DFT results

When electrons in C7H5NO5Sr (space group P-1) is calculated with HSE06 + SOC (remark: The electrons are so heavy that they may hop rather than move in bands, which the calculation assumes), the thermopower S with 1e+18 carriers/cm³ at 600 K is -762 μV K⁻¹, the thermopower S with 1e+19 carriers/cm³ at 600 K is -564 μV K⁻¹, the thermopower S with 1e+20 carriers/cm³ at 600 K is -365 μV K⁻¹ and the thermopower S with 1e+21 carriers/cm³ at 600 K is -162 μV K⁻¹.
We ran r²SCAN + SOC on holes in Ag2MgGaF7 (space group Imma) (remark: The holes are so heavy that they may hop rather than move in bands, which the calculation assumes) and found that its thermopower S with 1e+18 carriers/cm³ at 600 K is 858 μV K⁻¹, its thermopower S with 1e+19 carriers/cm³ at 600 K is 659 μV K⁻¹, its thermopower S with 1e+20 carriers/cm³ at 600 K is 460 μV K⁻¹ and its thermopower S with 1e+21 carriers/cm³ at 600 K is 260 μV K⁻¹.
We ran HSE06 + SOC on electrons in Al1 Ga7 P8 (space group F-43m, No. 216) and found that its thermopower S with 1e+18 carriers/cm³ at 600 K is -605 μV K⁻¹, its thermopower S with 1e+19 carriers/cm³ at 600 K is -407 μV K⁻¹, its thermopower S with 1e+20 carriers/cm³ at 600 K is -216 μV K⁻¹ and its thermopower S with 1e+21 carriers/cm³ at 600 K is -87 μV K⁻¹.
We ran r²SCAN + SOC on holes in magnesium tetraphosphide (MgP4) (space group P2_1/c, No. 14) (remark: The undoped crystal's own electrons and holes change the coefficient by 10 μV/K or more up to 10¹⁹ per cm³ at 900 K, and the second set's often at heavier doping and lower temperature too. Those values hang on the gap, and on giving electrons and holes the same relaxation time. r2SCAN usually makes a gap too narrow. HSE06 gives these bands a gap of 1.20 eV) and found that its thermopower S with 1e+18 carriers/cm³ at 600 K is 618 μV K⁻¹, its thermopower S with 1e+19 carriers/cm³ at 600 K is 425 μV K⁻¹, its thermopower S with 1e+20 carriers/cm³ at 600 K is 251 μV K⁻¹ and its thermopower S with 1e+21 carriers/cm³ at 600 K is 99 μV K⁻¹.
When holes in TlSbF6 (space group R-3m) is calculated with HSE06 + SOC, the thermopower S with 1e+18 carriers/cm³ at 600 K is 810 μV K⁻¹, the thermopower S with 1e+19 carriers/cm³ at 600 K is 612 μV K⁻¹, the thermopower S with 1e+20 carriers/cm³ at 600 K is 413 μV K⁻¹ and the thermopower S with 1e+21 carriers/cm³ at 600 K is 213 μV K⁻¹.
When holes in YIr4B4 (space group P42/n) is calculated with HSE06 + SOC, the thermopower S with 1e+18 carriers/cm³ at 600 K is 12 μV K⁻¹, the thermopower S with 1e+19 carriers/cm³ at 600 K is 12 μV K⁻¹, the thermopower S with 1e+20 carriers/cm³ at 600 K is 11 μV K⁻¹ and the thermopower S with 1e+21 carriers/cm³ at 600 K is 6 μV K⁻¹.
We ran r²SCAN + SOC on electrons in barium holmium tantalate (Ba2HoTaO6) (space group I4/m, No. 87) and found that its thermopower S with 1e+18 carriers/cm³ at 600 K is -677 μV K⁻¹, its thermopower S with 1e+19 carriers/cm³ at 600 K is -480 μV K⁻¹, its thermopower S with 1e+20 carriers/cm³ at 600 K is -289 μV K⁻¹ and its thermopower S with 1e+21 carriers/cm³ at 600 K is -126 μV K⁻¹.
We ran HSE06 + SOC on holes in TlF (space group Pbcm) and found that its thermopower S with 1e+18 carriers/cm³ at 600 K is 813 μV K⁻¹, its thermopower S with 1e+19 carriers/cm³ at 600 K is 615 μV K⁻¹, its thermopower S with 1e+20 carriers/cm³ at 600 K is 417 μV K⁻¹ and its thermopower S with 1e+21 carriers/cm³ at 600 K is 228 μV K⁻¹.